crystal & symmetry & method & effective valence band density of states (300 K) [cm^-3] & VB1–VB2 splitting in the spin channel of the VBM [eV] & energy distance to the opposite-spin VBM [eV] \\
\hline
monoclinic C16H12CoN2O4 & Cc, no. 9 & r2SCAN+rVV10 & 2.6e+20 & 0.00 & 0.57 \\